DFT results

At the ωB97X-D3(BJ) level, the gas-phase insertion NiCl2 + SiCl2 → Ni(SiCl3)Cl (remark: an atom bridges the metal and another atom in the product) shows a r(Ni···Cl) in the product (cleaved bond) of 3.61 Å, a Mayer bond order of the broken Ni-Cl bond in the product of 0.03, a newly formed Ni–Si bond distance in the product of 2.06 Å, a Mayer's bond order for the new nickel-silicon bond in the reaction product of 1.08, a newly formed Si–Cl bond distance in the product of 2.01 Å and a Mayer's bond order for the new silicon-chlorine bond in the reaction product of 1.27.

At the ωB97X-D3(BJ) level, the post-reaction adduct of Ni(acetylacetonate)2 + SiCl₄ → Ni(acetylacetonate)Cl + SiCl₃OC(CH₃)(CHC(CH₃)(O)) in the gas phase (triplet; acac: acetylacetonate) shows a Ni–Cl bond length (additional bond between the reactants) of 2.38 Å, a Ni–Cl Mayer BO (additional inter-reactant bond) of 0.45, a Hirshfeld fragment charge (first reactant) of 0.30 e and a sum of atomic spin populations over the first reactant of 1.87.